Computed values

When SnIrTeSe<sub>6</sub> (space group P312) is calculated with r²SCAN+rVV10, the net magnetic moment μ is 0.00 μB per atom.
When AuGaHfO3 (space group P21/c) is calculated with r2SCAN meta-GGA, the volume per atom is 13.6 Å³ per atom.
We ran r2SCAN meta-GGA on a (001)-oriented surface of MoC (space group P4<sub>2</sub>mc) and found that its surface energy is 3.31 J/m^2.
We ran r²SCAN+U on GaV<sub>2</sub>O<sub>4</sub> (space group I4<sub>1</sub>md) and found that its volume per atom is 10.5 Å³ per atom.
When CuMgMnPtSe<sub>4</sub> (space group P-3m1) is calculated with r²SCAN+rVV10 (remark: the magnetic order is undecided), the net magnetic moment μ is 0.00 μB per atom.
When B<sub>2</sub>N<sub>2</sub>Se (space group P2<sub>1</sub>) is calculated with r2SCAN meta-GGA, the net magnetic moment μ is 0.00 μB per atom.
When Sc<sub>2</sub>HfS<sub>5</sub> (space group C2/m) is calculated with r²SCAN+rVV10, the volumetric mass density is 4.05 g cm⁻³ and the cohesive energy per atom is 5.85 eV per atom.
We ran HSE06 hybrid DFT on BeMnAl<sub>2</sub>O<sub>6</sub> (space group P2<sub>1</sub>/c) and found that its theoretical lowest direct bandgap is 3.81 eV, its volumetric mass density is 4.21 g cm⁻³ and its energy relative to the most stable decomposition products is 3 meV/atom.